Calculated properties

When monoclinic Al$_{6}$SbP$_{2}$As$_{3}$ (space group Cm) is calculated with PBE+D3(BJ), the calculated band gap is 1.29 eV. When cubic Ga$_{4}$As$_{3}$N (space group P$\bar{4}$3m) is calculated with RPBE (remark: doubtful), the density of states within about 0.4 eV of the Fermi level is 0.109 states/eV per atom. We ran PET-OMat-S (machine-learned potential) on monoclinic VMoGe$_{4}$ (space group P2$_{1}$/m) and found that its bulk modulus is 139 GPa. We ran PBE+D3(BJ) on a Cl atom occupying a Se lattice site ($\mathrm{Cl_{Se}}$) (site 2 of 2) in triclinic BiSb$_{3}$Se$_{2}$Te$_{4}$ (space group P1) (1-in-6 replacement) and found that its calculated gap between filled and empty levels is 0.000 eV. When a C atom occupying a B lattice site ($\mathrm{C_{B}}$) in hexagonal GaBS$_{2}$ (space group P$\bar{6}$m2) (12.5% C-doped, at a (0001) biaxial strain of -1.2% (ordered structure's axes)) is calculated with rev-vdW-DF2, the lattice constant a is 3.247 Å, the lattice constant c is 14.77 Å, the mean distance from the doped site to its nearest neighbour is 1.556 Å and the change in volume per atom is -0.326 %. When an isolated sheet of In$_{6}$TeS$_{5}$ is calculated with DFT-LDA (remark: doubtful), the electron affinity is 4.76 eV. We ran PW91 on a (0001)-oriented alpha-gallia surface (space group R$\bar{3}$c) (6.8 Å thick film) and found that its electron affinity is 4.29 eV. Experimentally, Ga2O3 (β) has an electron affinity of 4 eV (bulk). When a (110)-oriented tetragonal ordered PbS$_{0.5}$Se$_{0.5}$ surface (space group P4mm) (18.4 Å thick film) is calculated with DFT (PBEsol), the surface energy is 0.26 J/m². We ran PBE+D3(BJ) on a neutral S-site vacancy ($\mathrm{V_{S}}$) (site 2 of 4) in trigonal ordered In$_{0.25}$Ga$_{0.75}$S (space group P3m1) (32-atom cell, chemical potentials of the pure elements) and found that its defect formation energy is 3.23 eV. When an isolated sheet of monoclinic ordered WSe$_{1.5}$Te$_{0.5}$ (space group C2/m) (1L) is calculated with LAK (remark: doubtful), the ionization potential is 4.79 eV. When an isolated sheet of triclinic ReSSe (space group P$\bar{1}$) (2 layers thick) is calculated with PBE+D3(BJ), the cleavage energy is 0.51 J/m². We ran DFT (PBEsol) on a Bi atom occupying a Ge lattice site ($\mathrm{Bi_{Ge}}$) in monoclinic PtPdGeSi (space group P2$_{1}$/m) (1-in-8 replacement) and found that its lattice constant a is 5.649 Å, its lattice constant b is 3.642 Å, its lattice constant c is 6.156 Å, its mean distance from the doped site to its 8 nearest neighbours is 2.835 Å and its change in volume per atom is 2.789 %.